Si diffusion along the bcc W Σ3[1-10](111) STGB by GGA-PBEsol (remark: the same calculation in r2SCAN missed its lab check) → energy of the substitutional Si above the most stable state of Si there 0.24 eV, energy of the Si interstitial or interstitialcy above the most stable state of Si there 0.00 eV
Si diffusion along the Σ13 (510)[001] STGB in bcc Mo by r²SCAN (remark: this method missed its lab check) → energy of the substitutional Si above the most stable state of Si there 0.01 eV, energy of the pair of substitutional Si and a vacancy on Mo sites above the most stable state of Si there 0.87 eV, energy of the Si interstitial or interstitialcy above the most stable state of Si there 0.00 eV
grain boundary diffusion of Si along the Σ5 (310)[001] symmetric tilt grain boundary in fcc Al by GGA-PBEsol (remark: the same calculation in r2SCAN missed its lab check) → energy of the substitutional Si above the most stable state of Si there 0.00 eV, energy of the pair of substitutional Si and a vacancy on Al sites above the most stable state of Si there 0.50 eV, energy of the Si interstitial or interstitialcy above the most stable state of Si there 0.11 eV
Si diffusion along the Σ11 (113)[1-10] symmetric tilt grain boundary in fcc Cu by RPBE (remark: the same calculation in r2SCAN missed its lab check) → energy of the substitutional Si above the most stable state of Si there 0.00 eV, energy of the pair of substitutional Si and a vacancy on Cu sites above the most stable state of Si there 0.76 eV, energy of the Si interstitial or interstitialcy above the most stable state of Si there 1.12 eV